First-principles data

Compound & Space group & System & Functional & Result \\
\hline
RbGd2Ag3Te5 & Cmcm & 155Gd Mössbauer spectrum & r2SCAN+rVV10 & isomer shift against a source in SmPd3 (Gd) 0.58 mm/s; quadrupole coupling (Gd) -2.39 mm/s; field gradient Vzz (Gd) -5.42 ×10²¹ V/m²; field gradient's asymmetry (Gd) 0.40 \\
GdO$_2$H$_2$I & P2$_1$/m, no. 11 & Mössbauer hyperfine parameters of 155Gd & r2SCAN+rVV10 & isomer shift against a source in SmPd3 (Gd) 0.57 mm/s; quadrupole coupling (Gd) 7.28 mm/s; field gradient Vzz (Gd) 16.5 ×10²¹ V/m²; field gradient's asymmetry (Gd) 0.30 \\
Gd$_2$CuPo$_2$O$_{14}$S$_2$ & P$\bar{1}$, no. 2 & Mössbauer hyperfine parameters of 155Gd & r2SCAN & isomer shift against a source in SmPd3 (Gd) 0.58 mm/s; quadrupole coupling (Gd) -3.08 mm/s; field gradient Vzz (Gd) -7.00 ×10²¹ V/m²; field gradient's asymmetry (Gd) 0.67 \\
Rh$_2$YbGdB$_2$N$_2$ & P4mm, no. 99 & Mössbauer hyperfine parameters of 155Gd & r2SCAN & isomer shift against a source in SmPd3 (Gd) 0.54 mm/s; quadrupole coupling (Gd) -8.46 mm/s; field gradient Vzz (Gd) -19.2 ×10²¹ V/m²; field gradient's asymmetry (Gd) 0.00 \\
C$_6$H$_{14}$ClGdN$_{10}$O$_7$ & P$\bar{1}$, no. 2 & Mössbauer hyperfine parameters of 155Gd & r2SCAN+rVV10 & isomer shift against a source in SmPd3 (Gd) 0.60 mm/s; quadrupole coupling (Gd) 5.50 mm/s; field gradient Vzz (Gd) 12.5 ×10²¹ V/m²; field gradient's asymmetry (Gd) 0.64 \\
RbGdMnS$_3$ (rubidium gadolinium manganese sulfide) & Cmcm, no. 63 & Mössbauer hyperfine parameters of 155Gd & r2SCAN+rVV10 & isomer shift against a source in SmPd3 (Gd) 0.51 mm/s; quadrupole coupling (Gd) 3.86 mm/s; field gradient Vzz (Gd) 8.77 ×10²¹ V/m²; field gradient's asymmetry (Gd) 0.50 \\
GdYBr$_6$ (gadolinium yttrium bromide) & C2, no. 5 & Mössbauer hyperfine parameters of 155Gd & r2SCAN+rVV10 & isomer shift against a source in SmPd3 (Gd) 0.52 mm/s; quadrupole coupling (Gd) 0.89 mm/s; field gradient Vzz (Gd) 2.02 ×10²¹ V/m²; field gradient's asymmetry (Gd) 0.28 \\
GdAgSe2 & I41md & 155Gd Mössbauer spectrum & r2SCAN+rVV10 & isomer shift against a source in SmPd3 (Gd) 0.52 mm/s; quadrupole coupling (Gd) -0.82 mm/s; field gradient Vzz (Gd) -1.86 ×10²¹ V/m²; field gradient's asymmetry (Gd) 0.68 \\
GdPdHg intermetallic & P$\bar{6}$2m, no. 189 & Mössbauer hyperfine parameters of 155Gd & r2SCAN & isomer shift against a source in SmPd3 (Gd) 0.31 mm/s; quadrupole coupling (Gd) -0.99 mm/s; field gradient Vzz (Gd) -2.25 ×10²¹ V/m²; field gradient's asymmetry (Gd) 0.33 \\
Cs$_2$LaGdO$_4$ (cesium lanthanum gadolinium oxide) & P$\bar{3}$m1, no. 164 & Mössbauer hyperfine parameters of 155Gd & r2SCAN & isomer shift against a source in SmPd3 (Gd) 0.55 mm/s; quadrupole coupling (Gd) 10.80 mm/s; field gradient Vzz (Gd) 24.5 ×10²¹ V/m²; field gradient's asymmetry (Gd) 0.00 \\
GaGdGe$_2$O$_7$ & P2$_1$/c, no. 14 & Mössbauer hyperfine parameters of 155Gd & r2SCAN & isomer shift against a source in SmPd3 (Gd) 0.58 mm/s; quadrupole coupling (Gd) 2.73 mm/s; field gradient Vzz (Gd) 6.20 ×10²¹ V/m²; field gradient's asymmetry (Gd) 0.44 \\
GdMo$_2$Al$_4$ intermetallic & I4/mmm, no. 139 & Mössbauer hyperfine parameters of 155Gd & r2SCAN & isomer shift against a source in SmPd3 (Gd) 0.44 mm/s; quadrupole coupling (Gd) 1.43 mm/s; field gradient Vzz (Gd) 3.25 ×10²¹ V/m²; field gradient's asymmetry (Gd) 0.00 \\
GdMoO$_5$ (gadolinium molybdenum oxide) & P2$_1$/c, no. 14 & Mössbauer hyperfine parameters of 155Gd & r2SCAN & isomer shift against a source in SmPd3 (Gd) 0.60 mm/s; quadrupole coupling (Gd) -6.39 mm/s; field gradient Vzz (Gd) -14.5 ×10²¹ V/m²; field gradient's asymmetry (Gd) 0.93 \\
GdHF$_{10}$B$_2$ & P2$_1$/m, no. 11 & Mössbauer hyperfine parameters of 155Gd & r2SCAN & isomer shift against a source in SmPd3 (Gd) 0.67 mm/s; quadrupole coupling (Gd) 6.43 mm/s; field gradient Vzz (Gd) 14.6 ×10²¹ V/m²; field gradient's asymmetry (Gd) 0.06 \\
1T-Gd$_2$CCl$_2$ & P$\bar{3}$m1, no. 164 & Mössbauer hyperfine parameters of 155Gd & r2SCAN+rVV10 & isomer shift against a source in SmPd3 (Gd) 0.44 mm/s; quadrupole coupling (Gd) 0.69 mm/s; field gradient Vzz (Gd) 1.56 ×10²¹ V/m²; field gradient's asymmetry (Gd) 0.25 \\
Gd$_2$Fe$_{17}$C$_3$ (gadolinium iron carbide) & R$\bar{3}$m, no. 166 & Mössbauer hyperfine parameters of 155Gd & r2SCAN & isomer shift against a source in SmPd3 (Gd) 0.39 mm/s; quadrupole coupling (Gd) 6.70 mm/s; field gradient Vzz (Gd) 15.2 ×10²¹ V/m²; field gradient's asymmetry (Gd) 0.00 \\
Pb2GdSbO6 & C2/m & 155Gd Mössbauer spectrum & r2SCAN & isomer shift against a source in SmPd3 (Gd) 0.49 mm/s; quadrupole coupling (Gd) -4.25 mm/s; field gradient Vzz (Gd) -9.66 ×10²¹ V/m²; field gradient's asymmetry (Gd) 0.65 \\
BiGdO$_2$I$_2$ & P4mm, no. 99 & Mössbauer hyperfine parameters of 155Gd & r2SCAN+rVV10 & isomer shift against a source in SmPd3 (Gd) 0.52 mm/s; quadrupole coupling (Gd) 6.42 mm/s; field gradient Vzz (Gd) 14.6 ×10²¹ V/m²; field gradient's asymmetry (Gd) 0.00 \\
GdYO2(OH)2 & Pm & 155Gd Mössbauer spectrum & r2SCAN & isomer shift against a source in SmPd3 (Gd) 0.51 mm/s; quadrupole coupling (Gd) -1.50 mm/s; field gradient Vzz (Gd) -3.41 ×10²¹ V/m²; field gradient's asymmetry (Gd) 0.59 \\
NaGdOSe & I-4m2 & 155Gd Mössbauer spectrum & r2SCAN & isomer shift against a source in SmPd3 (Gd) 0.49 mm/s; quadrupole coupling (Gd) -7.16 mm/s; field gradient Vzz (Gd) -16.3 ×10²¹ V/m²; field gradient's asymmetry (Gd) 0.31 \\
Gd$_3$Pt$_4$ intermetallic & R$\bar{3}$, no. 148 & Mössbauer hyperfine parameters of 155Gd & r2SCAN & isomer shift against a source in SmPd3 (Gd) 0.23 mm/s; quadrupole coupling (Gd) -2.56 mm/s; field gradient Vzz (Gd) -5.81 ×10²¹ V/m²; field gradient's asymmetry (Gd) 0.54 \\
GdNi$_{12}$B$_6$ (gadolinium nickel boride) & R$\bar{3}$m, no. 166 & Mössbauer hyperfine parameters of 155Gd & r2SCAN & isomer shift against a source in SmPd3 (Gd) 0.52 mm/s; quadrupole coupling (Gd) -2.13 mm/s; field gradient Vzz (Gd) -4.83 ×10²¹ V/m²; field gradient's asymmetry (Gd) 0.00 \\
A-site-ordered perovskite Fe$_4$Cu$_3$GdO$_{12}$ & - & Mössbauer hyperfine parameters of 155Gd & r2SCAN & isomer shift against a source in SmPd3 (Gd) 0.66 mm/s; quadrupole coupling (Gd) 0.00 mm/s \\
LaGd$_2$Mg$_3$Ir$_3$ intermetallic & Amm2, no. 38 & Mössbauer hyperfine parameters of 155Gd & r2SCAN & isomer shift against a source in SmPd3 (Gd) 0.13 mm/s; quadrupole coupling (Gd) -2.18 mm/s; field gradient Vzz (Gd) -4.96 ×10²¹ V/m²; field gradient's asymmetry (Gd) 0.84 \\
Gd$_2$Co$_3$Ga$_9$ intermetallic & Cmcm, no. 63 & Mössbauer hyperfine parameters of 155Gd & r2SCAN & isomer shift against a source in SmPd3 (Gd) 0.55 mm/s; quadrupole coupling (Gd) 0.20 mm/s; field gradient Vzz (Gd) 0.46 ×10²¹ V/m²; field gradient's asymmetry (Gd) 0.40 \\
GdNiC2 & Amm2 & 155Gd Mössbauer spectrum & r2SCAN & isomer shift against a source in SmPd3 (Gd) 0.54 mm/s; quadrupole coupling (Gd) 1.82 mm/s; field gradient Vzz (Gd) 4.14 ×10²¹ V/m²; field gradient's asymmetry (Gd) 0.68 \\
GdNaCs$_2$At$_6$ & Fm$\bar{3}$m, no. 225 & Mössbauer hyperfine parameters of 155Gd & r2SCAN+rVV10 & isomer shift against a source in SmPd3 (Gd) 0.53 mm/s; quadrupole coupling (Gd) 0.00 mm/s \\
GdOHS & P2$_1$/m, no. 11 & Mössbauer hyperfine parameters of 155Gd & r2SCAN & isomer shift against a source in SmPd3 (Gd) 0.53 mm/s; quadrupole coupling (Gd) 2.76 mm/s; field gradient Vzz (Gd) 6.27 ×10²¹ V/m²; field gradient's asymmetry (Gd) 0.62 \\
gadolinium scandium oxide & R$\bar{3}$, no. 148 & Mössbauer hyperfine parameters of 155Gd & r2SCAN & isomer shift against a source in SmPd3 (Gd) 0.46 mm/s; quadrupole coupling (Gd) 5.18 mm/s; field gradient Vzz (Gd) 11.8 ×10²¹ V/m²; field gradient's asymmetry (Gd) 0.00 \\
CsCl-type CdGd & - & Mössbauer hyperfine parameters of 155Gd & r2SCAN & isomer shift against a source in SmPd3 (Gd) 0.33 mm/s; quadrupole coupling (Gd) 0.00 mm/s \\
Gd2TeSe2 & Immm & 155Gd Mössbauer spectrum & r2SCAN+rVV10 & isomer shift against a source in SmPd3 (Gd) 0.54 mm/s; quadrupole coupling (Gd) 0.76 mm/s; field gradient Vzz (Gd) 1.74 ×10²¹ V/m²; field gradient's asymmetry (Gd) 0.62 \\
GdCmS$_3$ & Pnma, no. 62 & Mössbauer hyperfine parameters of 155Gd & r2SCAN & isomer shift against a source in SmPd3 (Gd) 0.54 mm/s; quadrupole coupling (Gd) -3.05 mm/s; field gradient Vzz (Gd) -6.94 ×10²¹ V/m²; field gradient's asymmetry (Gd) 0.50 \\